First-principles data

## Ag5CuSn2 [Pmm2]
r²SCAN results
volume: 18.1 Å³ per atom